First-principles data

optB88-vdW run on Hf2Zr2Se5Te3 in Pm, sheet, 1 layer (remark: doubtful: the k-mesh, or the interpolation on it, may be too coarse) finished: density of states within about 0.2 eV of the Fermi energy = 0.139 states/eV per atom
DFT-HSE06 run on orthorhombic O4 Si1 Sn1 in Cmmm finished: calculated largest gap near E_F = 3.639 eV, calculated highest occupied to lowest unoccupied eigenvalue gap = 3.639 eV
DFT-PBEsol run on HfWN2 in P-6m2 finished: density of states within about 0.2 eV of the Fermi energy = 0.184 states/eV per atom, mean carrier speed at the Fermi energy = 2.836 10⁵ m/s, G_H = 211.0 GPa, E_Hill = 520.8 GPa, elastic tensor component C11 = 604.1 GPa, elastic tensor component C12 = 195.2 GPa
DFT-PBE run on rock-salt silver chloride finished: E_form = -0.5 eV atom⁻¹ [observed: formation enthalpy -30.4 kcal/mol (298 K)]
PBE+D4 run on InGaSb2 in Cm, under +2% of biaxial strain in the (11-20) plane ({110} on the underlying cubic axes) finished: density of states within about 0.4 eV of the Fermi energy = 0.055 states/eV per atom
RPBE run on theta-alumina, (100) slab, 11.6 Å film finished: ionization potential = 6.8 eV
PBEsol+D3(BJ) run on monoclinic Cd4 Se1 Te3 in Pm, In_Cd (site 2 of 4), 1 in 16 (remark: doubtful: it includes the strain energy of another functional's geometry) finished: substitution energy E_sub = 0.5 eV
DFT (LDA) run on tetragonal Ca1 Mn1 Si1 in P4/nmm (remark: doubtful: it includes the strain energy of another functional's geometry) finished: E_form = -0.3 eV atom⁻¹
PET-OMAD-S (machine-learned potential) run on orthorhombic C1 N2 Ta2 W1 in Amm2, (010) slab, 13.8 Å film finished: surface energy γ = 3.3 J m-2
DFT-PBEsol run on orthorhombic B2 Fe1 Ni1 in Amm2 finished: density of states within about 0.2 eV of the Fermi energy = 0.457 states/eV per atom, mean carrier speed at the Fermi energy = 2.972 10⁵ m/s, electron spin polarization in an energy window around E_F = 5.28 %, max. atomic spin moment m_s = 0.930 μ_B
DFT-r2SCAN run on hexagonal WP (tungsten phosphide) in P6̄m2, S_P, 25% S finished: density of states within about 0.4 eV of the Fermi energy = 0.353 states/eV per atom
DFT-PBEsol run on orthorhombic As1 Co1 Cu1 Ga1 in Pmn2₁, (010) slab, 17.3 Å film finished: E_vac − E_F = 4.5 eV
DFT-PBE run on monoclinic Cd3 Hg1 Te5 Zn1 in Cm finished: hole effective mass m_h* harmonically averaged over directions = 0.116 mₑ
rev-vdW-DF2 run on monoclinic Ge2 S1 Se1 in P2₁/m, two-dimensional structure, 3 layers finished: electron affinity χ = 3.8 eV
DFT-PBE run on Ba2 Ge1 Si1, (010) thin film, about 8 Å thick (on the ordered crystal's own axes), with As for the outermost Si finished: E_vac − E_F = 3.1 eV
MS2 run on monoclinic C2 In1 Zr1 in P2/m finished: density of states within about 0.4 eV of the Fermi energy = 0.434 states/eV per atom
DFT-PBE run on I6 In1 Tl5, two-dimensional structure finished: calculated VBM–CBM gap = 2.4 eV
rSCAN run on beta-molybdenum digermanide in I4/mmm, (001) slab, 16.4 Å film finished: calculated VBM–CBM gap = 0.0 eV [observed: bulk MoGe2 (phase not stated): band gap 0 eV (metallic, no gap)]
rev-vdW-DF2 run on Ga3AlN3P in Cm, (010) surface, 5.0 Å film finished: ionization potential = 5.6 eV
revPBE+D3(BJ) run on tetragonal Au (gold) in I4/mmm, under +1.6% of biaxial strain in the (001) plane finished: density of states within about 0.4 eV of the Fermi energy = 0.260 states/eV per atom
DFT-PBEsol run on orthorhombic Cu2 Ni1 O4 in Imma finished: mean Cu–neighbor distance (4 nearest neighbors) = 1.925 Å
DFT-PBEsol run on Y2TaNbO8 in C2, F substituting for O (site 4 of 4), 1 in 16 (remark: doubtful) finished: max. atomic spin moment m_s = 0.257 μ_B
optB88-vdW run on Al5 Ga1 N6, (101̄0) thin film, about 9 Å thick ({11-20} on the underlying hexagonal axes) finished: ionization potential = 6.0 eV
DFT-PBEsol run on orthorhombic AlSb (aluminum antimonide) in Cmcm finished: density of states within about 0.4 eV of the Fermi energy = 0.373 states/eV per atom